1. clean Si0.5Ge0.5(100)-p(2×2) with buckled dimers, N atom (bonded to 2 C and Hf, and to Si of the surface; one of 2 alike) of intact adsorbed Hf(NMe2)4, adsorbate coverage of 0.82 per nm²: r²SCAN ΔSCF on r²SCAN+rVV10 geometries (remark: not checked against measurements; one random arrangement of the alloy; a bond of the surface opens) N 1s binding energy shift relative to N bonded to 2 C and one Hf in gas-phase TDMAH 1.30 eV, initial-state N 1s binding energy shift (vs. N bound to 2 C and Hf in gaseous TDMAH) 3.00 eV, screening contribution ΔE_scr to the N 1s XPS shift from N with 2 C and one Hf as nearest neighbours in Hf(NMe2)4 vapour -1.70 eV
2. clean c-TaN(100) with a distorted structure, C atom (bonded to H and 2 C, and to Ta of the surface; C-C 1.36 to 1.47 Å, C-surface Ta 2.85 Å; one of 2 alike) of intact adsorbed MgCp2, adsorbate coverage of 0.65 per nm²: r²SCAN ΔSCF on r²SCAN+rVV10 geometries (remark: not checked against measurements; the thin slab distorts; the surface is metastable, as it has a lower form; partly dissociated, with a bond stretched by over 18%; the slab is probably too thin, so it may be 0.4 eV off) core-level C 1s binding-energy shift (relative to C bonded to H, 2 C and Mg in gaseous MgCp2, after adding the adsorbate-free surface's work function) -2.12 eV, initial-state part of the C 1s shift (relative to C bonded to H, 2 C and Mg in gaseous MgCp2, after adding the adsorbate-free surface's work function) 0.52 eV, final-state (screening) part of the C 1s shift (relative to C bonded to H, 2 C and Mg in gaseous MgCp2, after adding the adsorbate-free surface's work function) -2.64 eV
3. an adatom of W on free-standing monolayer WS2 (2H) under 4% biaxial tension: r²SCAN+rVV10 (remark: the adatom has sunk in, nearly as a split interstitial; the same atoms are lower as another defect; such values missed their lab check) (+/0) thermodynamic transition level above the valence band edge -0.12 eV, (+/0) thermodynamic transition level below the conduction band edge 1.14 eV, ε(+1/0) vs. vacuum -5.81 eV, (0/−) thermodynamic transition level above the valence band edge 1.20 eV, (0/−) thermodynamic transition level below the conduction band edge -0.19 eV, ε(0/-1) vs. vacuum -4.49 eV
4. substrate-free ZrO2 film 6 cation layers thick, cut parallel to the (111) plane of the monoclinic P21/c crystal, yttrium doping in the second cation plane, 2 Y in place of Zr plus 1 O vacancy per 49 Å², bare surfaces: LDA on r²SCAN+rVV10 geometries (remark: not checked against measurements) solution energy relative to bixbyite Y2O3 and monoclinic ZrO2 0.115 eV per Y, doping-induced change in the vacuum level difference (dopant-side surface minus opposite surface) -0.67 eV
5. bare monoclinic ZrO2(-111), reaction Zr* + 4 Htfac(g) → Zr vacancy holding 4 H + Zr(tfac)4(g) (tfac = trifluoroacetylacetonate) at a top Zr atom (originally bonded to 6 O), 1.33 nm² cell: HSE06-D3(BJ)//r²SCAN+rVV10 (remark: r2SCAN+rVV10 missed its lab check on which materials etch) energy of the overall reaction per atom removed -2.18 eV
6. bixbyite indium(III) oxide, gallium-nitrogen pair (Ga_In–N_O), charge 0, C1 symmetry, atom: the defect's N, with 1 Ga, 3 In and 1 O as neighbours: DFT (r2SCAN) largest wavenumber from the one-atom partial Hessian (rest of the lattice frozen) 568 cm⁻¹, ν̃_E (intermediate-stiffness axis, all other atoms fixed) 427 cm⁻¹, single-atom vibrational frequency in the softest direction with all other atoms frozen 359 cm⁻¹
7. Ge (Fd-3m), ordered alloy with Sn on 1 of 8 Ge sites, neutral Ge7Sn cell of symmetry P-43m, in shear on (111) along [11-2], other stresses relaxed: DFT (r2SCAN) strain normal to the shear plane at 21% shear strain 0.4 %, strain normal to the shear plane at 24.5% shear strain 0.3 %, strain normal to the shear plane at 28% shear strain 0.3 %, strain normal to the shear plane at 31.5% shear strain 0.1 %, strain normal to the shear plane at 35% shear strain -0.2 %
8. Rh(hfac)(CO)2 adsorbed on Rh(211) precovered with 10.1 H per nm², 1.78 nm² cell, hfac: hexafluoroacetylacetonate: rev-vdW-DF2 (remark: this method missed its lab check on clean surfaces) energy of adsorption (negative = exothermic) -2.95 eV
9. the gas-phase protolysis MoO2Br2 + CH3CH2OH → MoO2(CH3CH2O)Br + HBr: r²SCAN-D4//ωB97X-D3(BJ) (remark: the same calculation in ωB97M-V missed its lab check on activation energies) enthalpy of the singlet transition state relative to the separated reactants at 298 K 14.6 kJ/mol
10. rhombohedral antimony(III) telluride, interstitial lithium (Li_i), at the chemical-potential limit giving the lowest formation energy, Δμ(Li) = -1.66 eV (elemental reference): r²SCAN+rVV10 with HSE06 band edges + a hydrogenic model with r²SCAN's band mass (remark: an unsure finite-size correction; a lower state may be missing; not checked against measurements) E_form at the VBM (q = 0) 0.77 eV
11. monoclinic hafnia (P21/c, no. 14), nitrogen-vacancy pair (N_O–V_O), 4-fold Hf-coordinated O site (mean distance 2.20 Å) and 3-fold Hf-coordinated O site (mean distance 2.08 Å), total magnetic moment 0 μB for q = +1 and 1 μB for q = 0: DFT (r2SCAN) (remark: such values missed their lab check) Franck–Condon relaxation energy in charge state +1 after a vertical transition from charge state 0 1.13 eV, Huang–Rhys factor for lattice relaxation after the charge-state change 0 → +1, evaluated in charge state +1 38, effective harmonic phonon energy of the q = +1 potential energy curve in the +1/0 configuration coordinate diagram 25 meV, Franck–Condon relaxation energy in charge state 0 after a vertical transition from charge state +1 1.08 eV, Huang–Rhys factor for lattice relaxation after the charge-state change +1 → 0, evaluated in charge state 0 36, effective harmonic phonon energy of the q = 0 potential energy curve in the +1/0 configuration coordinate diagram 25 meV
12. polar Pca2₁ ZrO2 containing Y on 12.5% of cation sites together with compensating O-site vacancies on 3.12% of O sites, on a (111) polar-phase template at 0% epitaxial strain, in its own energetically favored orientation, one Zr28Y4O62 quasirandom configuration: r²SCAN+rVV10 (remark: not checked against measurements; a more distorted form of the stress-free polar phase is lower) relative energy (polar Pca2_1 film = 0) 0.0 meV per formula unit